Computed values

A F interstitial defect (Fᵢ) in 4H-silicon carbide (polytype 4H, defect charge +1, defect conc. 1E20/cm3, excl. free-carrier scattering) was studied in r²SCAN + T-matrix and Boltzmann transport (remark: this method missed its lab check on dopants that give free carriers; the defect's scattering is probably a little low; rough, as an atom is too loosely held to be harmonic), where its average rate of phonon scattering by defects at 2 THz equals 27 ns⁻¹, its average rate of phonon scattering by defects at 3 THz equals 0.70 ns⁻¹, its average rate of phonon scattering by defects at 4 THz equals 3.3 ns⁻¹, its average rate of phonon scattering by defects at 6 THz equals 41 ns⁻¹, its average rate of phonon scattering by defects at 8 THz equals 80 ns⁻¹ and its average rate of phonon scattering by defects at 12 THz equals 62 ns⁻¹. Within HSE06 (partly with r²SCAN force constants) + T-matrix and Boltzmann transport, Ge on As's site in zinc-blende AlAs in F-43m (charge +1, 2 unpaired electrons, no free-carrier scattering, 1e20 defects/cm³) (remark: the same calculation in r2SCAN missed its lab check on dopants that give free carriers; the defect's scattering is probably a little low; leaves out scattering by the defect's spin or reorientation; rough, as its electronic state depends on the k-points) is found to have an average rate of phonon scattering by defects at 0.5 THz of 0.078 ns⁻¹, an average rate of phonon scattering by defects at 1 THz of 1.8 ns⁻¹, an average rate of phonon scattering by defects at 1.5 THz of 17 ns⁻¹, an average rate of phonon scattering by defects at 2 THz of 110 ns⁻¹, an average rate of phonon scattering by defects at 3 THz of 85 ns⁻¹ and an average rate of phonon scattering by defects at 4 THz of 82 ns⁻¹. Within HSE06 (partly with r²SCAN force constants) + T-matrix and Boltzmann transport, a Ta interstitial defect (Taᵢ) in cubic gallium arsenide (charge state +2, 3 unpaired electrons, free-carrier scattering neglected, defect concentration 1 × 10²⁰ cm⁻³) (remark: the same calculation in r2SCAN missed its lab check on dopants that give free carriers; the defect's scattering is probably a little low; leaves out scattering by the defect's spin or reorientation) is found to have an average rate of phonon scattering by defects at 0.5 THz of 0.089 ns⁻¹, an average rate of phonon scattering by defects at 1 THz of 1.9 ns⁻¹, an average rate of phonon scattering by defects at 1.5 THz of 16 ns⁻¹, an average rate of phonon scattering by defects at 2 THz of 80 ns⁻¹, an average rate of phonon scattering by defects at 3 THz of 110 ns⁻¹ and an average rate of phonon scattering by defects at 4 THz of 28 ns⁻¹. Within HSE06 (partly with r²SCAN force constants) + T-matrix and Boltzmann transport, a La-on-In substitution (La_In) in zincblende indium arsenide (defect conc. 1E20/cm³, charge 0) (remark: the same calculation in r2SCAN missed its lab check; from a small supercell, whose images affect the defect strongly) is found to have an average rate of phonon scattering by defects at 0.5 THz of 0.67 ns⁻¹, an average rate of phonon scattering by defects at 1 THz of 150 ns⁻¹, an average rate of phonon scattering by defects at 1.5 THz of 82 ns⁻¹ and an average rate of phonon scattering by defects at 2 THz of 40 ns⁻¹. A P interstitial defect (Pᵢ) in wurtzite gallium nitride (charge-neutral paramagnetic centers with 1 unpaired electron, N_def = 1×10^20 cm^-3) was studied in r²SCAN + T-matrix and Boltzmann transport (remark: this method missed its lab check; leaves out scattering by the defect's spin or reorientation), where its average rate of phonon scattering by defects at 1 THz equals 0.22 ns⁻¹, its average rate of phonon scattering by defects at 1.5 THz equals 1.3 ns⁻¹, its average rate of phonon scattering by defects at 2 THz equals 5.5 ns⁻¹, its average rate of phonon scattering by defects at 3 THz equals 74 ns⁻¹, its average rate of phonon scattering by defects at 4 THz equals 130 ns⁻¹ and its average rate of phonon scattering by defects at 6 THz equals 89 ns⁻¹. An Au-on-Zn substitution (Au_Zn) in wurtzite zinc oxide in P6₃mc, hexagonal (off-centre Au configuration, q = +1, n_def = 1 × 10^20 cm^-3, phonon–electron scattering omitted) was studied in HSE06 (partly with r²SCAN force constants) + T-matrix and Boltzmann transport (remark: the same calculation in r2SCAN missed its lab check on dopants that give free carriers; the defect's scattering is probably a little low), where its average rate of phonon scattering by defects at 1.5 THz equals 20 ns⁻¹, its average rate of phonon scattering by defects at 2 THz equals 130 ns⁻¹, its average rate of phonon scattering by defects at 3 THz equals 54 ns⁻¹ and its average rate of phonon scattering by defects at 4 THz equals 57 ns⁻¹. Within r²SCAN + T-matrix and Boltzmann transport, O on Ge's site in zinc-blende GeSi in F-43m (ordered model, charge -1, 1 unpaired electron, O relaxed off the site, like an interstitial beside a vacancy, no free-carrier scattering, 1e20 defects/cm³) (remark: this method missed its lab check on dopants that give free carriers; leaves out scattering by the defect's spin or reorientation; the real, disordered material conducts heat much less well) is found to have an average rate of phonon scattering by defects at 0.5 THz of 0.074 ns⁻¹, an average rate of phonon scattering by defects at 1 THz of 1.3 ns⁻¹, an average rate of phonon scattering by defects at 1.5 THz of 10 ns⁻¹, an average rate of phonon scattering by defects at 2 THz of 72 ns⁻¹, an average rate of phonon scattering by defects at 3 THz of 100 ns⁻¹ and an average rate of phonon scattering by defects at 4 THz of 110 ns⁻¹. Within r²SCAN + T-matrix and Boltzmann transport, La on Sn's site in rutile SnO2 in P42/mnm (charge -1, no free-carrier scattering, 1e20 defects/cm³) (remark: this method missed its lab check on dopants that give free carriers; the defect's scattering is probably a little low) is found to have an average rate of phonon scattering by defects at 1.5 THz of 7.0 ns⁻¹, an average rate of phonon scattering by defects at 2 THz of 23 ns⁻¹, an average rate of phonon scattering by defects at 3 THz of 90 ns⁻¹, an average rate of phonon scattering by defects at 4 THz of 87 ns⁻¹, an average rate of phonon scattering by defects at 6 THz of 130 ns⁻¹ and an average rate of phonon scattering by defects at 8 THz of 110 ns⁻¹.